At the r²SCAN level, Sr(PF6)F [P-1] shows a DOS effective mass m_d* of the conduction band of 0.61 m_e, an effective density of states for electrons at T = 300 K of 1.2e+19 cm^-3, a spacing of the two lowest CBs of 1.54 eV, a hole effective mass m_p* of 3.2 m_e, a valence-band density-of-states effective mass of 11 m_e and an effective DOS N_v (T = 300 K) of 8.9e+20 cm^-3.
According to r2SCAN+rVV10, C24H26N6O4 [P-1] has a DOS effective mass m_d* of the conduction band of 7.8 m_e, an effective density of states for electrons at T = 300 K of 5.5e+20 cm^-3, a spacing of the two lowest CBs of 0.00 eV, a hole effective mass m_p* of 12 m_e, a valence-band density-of-states effective mass of 11 m_e and an effective DOS N_v (T = 300 K) of 9.5e+20 cm^-3.
At the r2SCAN+rVV10 level, PaSrK2S4 [No. 10] shows a DOS effective mass m_d* of the conduction band of 5.3 m_e, an effective density of states for electrons at T = 300 K of 3.1e+20 cm^-3, a separation between the lowest conduction band and the next one of the same spin of 0.00 eV, an exchange splitting between the conduction band minima of the two spin channels of 0.24 eV, a hole effective mass m_p* of 20 m_e and a valence-band density-of-states effective mass of 8.5 m_e.
According to r2SCAN+rVV10, GaLiI4 [No. 14] has a DOS effective mass m_d* of the conduction band of 2.1 m_e, an effective density of states for electrons at T = 300 K of 7.8e+19 cm^-3, a spacing of the two lowest CBs of 0.00 eV, a hole effective mass m_p* of 3.0 m_e, a valence-band density-of-states effective mass of 4.8 m_e and an effective DOS N_v (T = 300 K) of 2.6e+20 cm^-3.
According to r²SCAN, Cr3NiNa3S8 [No. 166] has a DOS effective mass m_d* of the conduction band of 0.83 m_e, an effective density of states for electrons at T = 300 K of 1.9e+19 cm^-3, a separation between the lowest conduction band and the next one of the same spin of 0.00 eV, a hole effective mass m_p* of 2.9 m_e, a valence-band density-of-states effective mass of 4.8 m_e and an effective DOS N_v (T = 300 K) of 2.6e+20 cm^-3.
According to r2SCAN+rVV10, KP [P212121] has a DOS effective mass m_d* of the conduction band of 0.93 m_e, an effective density of states for electrons at T = 300 K of 2.2e+19 cm^-3, a spacing of the two lowest CBs of 0.30 eV, a hole effective mass m_p* of 1.2 m_e, a valence-band density-of-states effective mass of 1.9 m_e and an effective DOS N_v (T = 300 K) of 6.5e+19 cm^-3.
According to r²SCAN, ScBi3O6 [No. 148] has a DOS effective mass m_d* of the conduction band of 1.3 m_e, an effective density of states for electrons at T = 300 K of 3.7e+19 cm^-3, a spacing of the two lowest CBs of 0.43 eV, a hole effective mass m_p* of 1.7 m_e, a valence-band density-of-states effective mass of 3.5 m_e and an effective DOS N_v (T = 300 K) of 1.6e+20 cm^-3.
According to r²SCAN, RuLa2BaO7 [No. 14] has a DOS effective mass m_d* of the conduction band of 9.8 m_e, an effective density of states for electrons at T = 300 K of 7.7e+20 cm^-3, a separation between the lowest conduction band and the next one of the same spin of 0.01 eV, a hole effective mass m_p* of 13 m_e, a valence-band density-of-states effective mass of 9.8 m_e and an effective DOS N_v (T = 300 K) of 7.7e+20 cm^-3.
At the r2SCAN+rVV10 level, C6H13FO5 [No. 4] shows a DOS effective mass m_d* of the conduction band of 4.3 m_e, an effective density of states for electrons at T = 300 K of 2.3e+20 cm^-3, a spacing of the two lowest CBs of 0.26 eV, a hole effective mass m_p* of 6.4 m_e, a valence-band density-of-states effective mass of 8.4 m_e and an effective DOS N_v (T = 300 K) of 6.2e+20 cm^-3.
According to r2SCAN+rVV10, NH4F-I has a DOS effective mass m_d* of the conduction band of 0.64 m_e, an effective density of states for electrons at T = 300 K of 1.3e+19 cm^-3, a spacing of the two lowest CBs of 2.27 eV, a hole effective mass m_p* of 10 m_e, a valence-band density-of-states effective mass of 16 m_e and an effective DOS N_v (T = 300 K) of 1.6e+21 cm^-3.
According to r²SCAN, Cs2Te4O9 [No. 122] has a DOS effective mass m_d* of the conduction band of 1.0 m_e, an effective density of states for electrons at T = 300 K of 2.5e+19 cm^-3, a spacing of the two lowest CBs of 0.45 eV, a hole effective mass m_p* of 4.2 m_e, a valence-band density-of-states effective mass of 5.7 m_e and an effective DOS N_v (T = 300 K) of 3.4e+20 cm^-3.
At the r²SCAN level, ZnTlKF6 [No. 163] shows a DOS effective mass m_d* of the conduction band of 0.87 m_e, an effective density of states for electrons at T = 300 K of 2e+19 cm^-3, a spacing of the two lowest CBs of 0.27 eV, a hole effective mass m_p* of 23 m_e, a valence-band density-of-states effective mass of 23 m_e and an effective DOS N_v (T = 300 K) of 2.7e+21 cm^-3.
At the r²SCAN level, ZnB2H8 [No. 98] shows a DOS effective mass m_d* of the conduction band of 0.72 m_e, an effective density of states for electrons at T = 300 K of 1.5e+19 cm^-3, a spacing of the two lowest CBs of 1.22 eV, a hole effective mass m_p* of 1.5 m_e, a valence-band density-of-states effective mass of 1.4 m_e and an effective DOS N_v (T = 300 K) of 4.3e+19 cm^-3.
According to r2SCAN+rVV10, Bi2Te3 [R-3c] has a DOS effective mass m_d* of the conduction band of 0.87 m_e, an effective density of states for electrons at T = 300 K of 2e+19 cm^-3, a spacing of the two lowest CBs of 0.25 eV, a hole effective mass m_p* of 0.75 m_e, a valence-band density-of-states effective mass of 1.2 m_e and an effective DOS N_v (T = 300 K) of 3.3e+19 cm^-3. In the lab, Bi2Te3 (R-3m) shows a hole mass of 0.21 m_e (300 K).
According to r²SCAN, KMg2Cl5 [Cmcm] has a DOS effective mass m_d* of the conduction band of 0.43 m_e, an effective density of states for electrons at T = 300 K of 7.1e+18 cm^-3, a spacing of the two lowest CBs of 0.62 eV, a hole effective mass m_p* of 1.6 m_e, a valence-band density-of-states effective mass of 6.2 m_e and an effective DOS N_v (T = 300 K) of 3.8e+20 cm^-3.
At the r2SCAN+rVV10 level, ZrPbAg2Cl8 [No. 2] shows a DOS effective mass m_d* of the conduction band of 6.1 m_e, an effective density of states for electrons at T = 300 K of 3.8e+20 cm^-3, a spacing of the two lowest CBs of 0.04 eV, a hole effective mass m_p* of 2.1 m_e, a valence-band density-of-states effective mass of 4.9 m_e and an effective DOS N_v (T = 300 K) of 2.7e+20 cm^-3.